Computed values

silanol-terminated SiO2(101) in the α-cristobalite structure, α_OH = 4.9 OH/nm² (single silanols only), reaction O-GeMe3* + O3 → O-GeMe2(OOOMe)* (oxidant's insertion; following O-H* + GeMe4 → O-GeMe3* + CH4; the grafted Ge is bonded to one O of the surface), cell cross-section 1.63 nm² parallel to the surface by r2SCAN+rVV10 (remark: not checked against measurements) → ΔE_ads before reaction (negative if bound) -0.28 eV, ΔE_rxn from the separated reactants to the product -2.53 eV, energy of reaction from isolated reactants to product, at the best site identified -2.86 eV